compound  symmetry  theory  result
cubic AlLuF₆  Fm3̄m, No. 225  r2SCAN meta-GGA  density 4.32 g/cm³; cohesive energy 5.75 eV/atom
orthorhombic AsSeI  Pnma, No. 62  rev-vdW-DF2  density 5.38 g/cm³; energy above competing phases 8 meV/atom
tetragonal NiNaH₂  P4/mmm, No. 123  r2SCAN meta-GGA  density 3.65 g/cm³; energy above competing phases 131 meV/atom; cohesive energy 2.69 eV/atom; states at Fermi level 0.19 per eV per atom
orthorhombic ordered Zr₀.₅Ti₀.₅B  Amm2, No. 38  r2SCAN meta-GGA  density 5.50 g/cm³; energy above competing phases 80 meV/atom; cohesive energy 6.45 eV/atom; states at Fermi level 0.60 per eV per atom
hexagonal RuZrGe  P6̄2m, No. 189  r2SCAN meta-GGA  density 8.87 g/cm³; energy above competing phases 17 meV/atom; cohesive energy 6.13 eV/atom; states at Fermi level 0.42 per eV per atom
monoclinic WTeO₅  P2₁, No. 4  r2SCAN meta-GGA  density 6.04 g/cm³; energy above competing phases 16 meV/atom; cohesive energy 5.25 eV/atom
orthorhombic CdAu₅  Cmmm, No. 65  r2SCAN meta-GGA  density 17.00 g/cm³; energy above competing phases -3 meV/atom; cohesive energy 3.14 eV/atom; states at Fermi level 0.28 per eV per atom
rhombohedral NbTiC  R3m, No. 160  r2SCAN meta-GGA  density 6.19 g/cm³; energy above competing phases 84 meV/atom; cohesive energy 6.86 eV/atom; states at Fermi level 0.68 per eV per atom
LiBePdBr5  Cm  r2SCAN+rVV10  density 4.26 g/cm³; energy above competing phases 57 meV/atom; cohesive energy 3.13 eV/atom
trigonal HfBaAs₂O₆  P3̄m1, No. 164  DFT (PBEsol)  density 4.99 g/cm³
cubic SnLiSb  F4̄3m, No. 216  r2SCAN meta-GGA  density 5.68 g/cm³; energy above competing phases 125 meV/atom; cohesive energy 2.67 eV/atom; states at Fermi level 0.08 per eV per atom
triclinic Tl₉SbTe₃S₃  P1, No. 1  r2SCAN+rVV10  density 8.27 g/cm³; energy above competing phases 6 meV/atom; cohesive energy 2.92 eV/atom